the reaction Zn(C2H5)(acac)* → Zn(C2H5)* + acac* on Co(0001), acac: acetylacetonate | optB88-vdW//rev-vdW-DF2 (remark: the same calculation in rev-vdW-DF2 missed its lab check; the path may not begin at the reactant's pose; no saddle, as the path falls straight to the products; the top lies below the separated reactants or products) | energy of the proposed path's top relative to the gas-phase reactant: -1.77 eV
SiH2I2(ads) → SiHI2(ads) + H(ads) on Si-terminated TaSi2(10-12), N(CH3)2-precovered at 3.9 nm⁻², 1.53 nm² cell | rev-vdW-DF2 (remark: this method missed its lab check on clean surfaces' barriers; the layer rearranges into a higher form than its reference, and a lower one may exist; the barrier may be far too high, as the top wasn't joined to the reactant; any barrier to entering the layer is left out; no saddle, as the path falls straight to the products) | energy of the proposed path's top relative to the gas-phase reactant: 0.24 eV
the reaction Ru(chd)(CO)3* → Ru(cyclo[CH2CHCHCHCHCH])(CO)3* + H* on Ru(10-15) precovered with 1.2 chd per nm², 1.69 nm² cell, chd: 1,3-cyclohexadiene | r2SCAN+rVV10//rev-vdW-DF2 (remark: the same calculation in rev-vdW-DF2 missed its lab check on clean surfaces' barriers; no saddle, as the path falls straight to the products) | energy of the proposed path's top relative to the gas-phase reactant: -4.26 eV
Si2H6* dissociation to 2 SiH3* on CoSi2(111) (Si-terminated) with a preadsorbed CH2CHCH2 coverage of 6.3 nm⁻², 1.12 nm² cell | RPBE//rev-vdW-DF2 (remark: the surface itself rearranges; the search may have missed a lower arrangement of the layer; no saddle, and the path may rise further) | energy of the proposed path's top relative to the gas-phase reactant: 3.12 eV